Calculated properties

We ran rVV10 on C10H6N4O4 in Fmmm and found that its lowest optical phonon at the zone centre (negative if imaginary) is 81.89 cm⁻¹.

When MnFe4Pd2Ni in P4/mmm is calculated with DFT-LDA, the net magnetic moment is 1.95 μB per atom.

We ran mTASK on InAl3As3P in No. 38 (applied [100]–[001] shear of +4.5%) and found that its computed smallest direct gap is 2.264 eV.

We ran HSE on Nb2Ru7Co in No. 156 (remark: doubtful) and found that its volume is 14.1 Å³ per atom.

When Ta5Bi in No. 65 is calculated with r²SCAN, the formation energy is 0.15 eV per atom.

When AuSi4Sb2 in C2/m (-2% biaxial strain in the (001) plane) is calculated with HSE, the computed band gap is 0.00 eV.

We ran HSE06+D3 on C2H6Hg in P21/c and found that its mean distance from the Hg site to its 2 nearest neighbours is 2.106 Å.

We ran HSE on Sn7C in Pm and found that its density of states within about 0.2 eV of the Fermi level is 0.127 states/eV per atom.